Simulation summary

CdMgS3Zn (Cc, #9) | DFT (r2SCAN) | conduction-band effective mass 0.22 mₑ
LaY4Cu (P4/mmm) | SG4 | volume per atom 28.2 Å³/atom
KLiO (F-43m, #216) | SOGGA (remark: doubtful: the cell is unstable against strain in DFT) | elastic constant C11 86.80 GPa | elastic constant C12 21.14 GPa | elastic constant C44 -127.4 GPa
IrTi (Cmmm, #65), (001) in-plane biaxial strain of -1.5% | DFT-LDA | density of states N(E) averaged over approximately EF ± 0.2 eV 0.793 states/eV per atom | Fermi velocity averaged over the Fermi surface 3.711 10⁵ m/s
NbRhAl2 (P4/mmm) | DFT (r2SCAN) | volume per atom 14.9 Å³/atom
body-centered cubic vanadium metal, +0.75% [111] uniaxial strain | TASK | out-of-plane (c-axis) ρλ product 3.474 10⁻¹⁶ Ω m²
Zr3IrCoNiAl3 (P-6) | DFT (PBEsol) | volume per atom 15.9 Å³/atom
InAu2Sb (R-3m) | hybrid DFT (HSE06) | density of states N(E) averaged over approximately EF ± 0.2 eV 0.383 states/eV per atom | Fermi velocity averaged over the Fermi surface 12.53 10⁵ m/s
CuInSe4Sn (I-4, #82) | DFT (PBEsol) (remark: doubtful: two programs disagree under PBEsol) | κl,avg (300 K) 3.300 W m⁻¹ K⁻¹ | phonon thermal conductivity κph in the plane normal to c at 300 K 2.849 W m⁻¹ K⁻¹ | average lattice thermal conductivity of the isotopically pure crystal at 300 K 3.347 W m⁻¹ K⁻¹
m-lanthanum orthoniobate, (010) in-plane biaxial strain of +2% | DFT (r2SCAN) | low-frequency dielectric constant 21.8 [measured: unstrained LaNbO4 (C2/c): static permittivity = 20 (ceramic, microwave frequency)]
KMg4P3 (R-3m) | DFT (PBEsol) | wavenumber of the lowest-lying optical phonon at the Brillouin zone centre (negative if imaginary) 94.45 cm^-1 | ε∞ (isotropic average) 6.919 | orientationally averaged refractive index in the long-wavelength limit 2.631
TaTiMo2P4 (Amm2) | hybrid DFT (HSE06) | density of states N(E) averaged over approximately EF ± 0.2 eV 0.261 states/eV per atom
Mo2S4Te2W (Cm, #8), +1% [010] uniaxial strain | HSE06+D3(BJ) | calculated minimum vertical band gap 1.779 eV
Pt3S2Se3Te (P3m1, #156) | DFT-LDA | density of states N(E) averaged over approximately EF ± 0.2 eV 0.242 states/eV per atom
Mg3P2 (P-3m1) | DFT (r2SCAN) | wavenumber of the lowest-lying optical phonon at the Brillouin zone centre (negative if imaginary) 149.2 cm^-1
PbGe4SeTe4 (I4/mmm) | hybrid DFT (HSE06) (remark: doubtful) | harmonic average of the effective mass of holes over crystal directions 0.057 mₑ
AgCuSnY2 (Amm2, #38), at a pressure of 2 GPa | DFT (r2SCAN) | lattice parameter along the a axis 3.569 angstrom | lattice parameter b 4.395 angstrom | c-axis lattice parameter 13.98 angstrom | density ρ 7.088 g cm⁻³ | mean nearest-neighbour distance 2.788 angstrom | minimum first-shell coordination distance d_min of Ag 2.601 angstrom
LiO2RbZn (I-4m2, #119) | DFT (PBEsol) | calculated minimum vertical band gap 2.321 eV
AlMnSn (I4mm, #107) | hybrid DFT (HSE06) | volume per atom 15.0 Å³/atom
Cd2Zn4S3Se3 (P3m1) | r²SCAN+SOC | volume per atom 23.0 Å³/atom
Cl8HfTh (I-4m2, #119), biaxially strained by +1.5% in the (110) plane, cell otherwise fixed | DFT (r2SCAN) (remark: without LO-TO splitting) | maximum zone-center phonon frequency (no LO-TO splitting) 337 cm^-1
AgCuHgS4Sn (I-4, #82), (001) in-plane biaxial strain of +0.75% | B3PW91 | calculated bandgap energy 1.00 eV
Co2MnTa2V (C2/m, #12) | PBEsol+SOC | magnetization M 0.23 μ_B/atom
Ni2PtSi4 (R-3m, #166), at a pressure of 3 GPa | MACE-MPA-0 (machine-learned potential) | volume per atom 13.7 Å³/atom